Simulation summary

yttrium ruthenium fluoride (YRuF₆) (R-3) | r2SCAN | conduction-band effective mass parallel to the ab plane: 23 m_0 | conduction-band effective mass along c: 16 m_0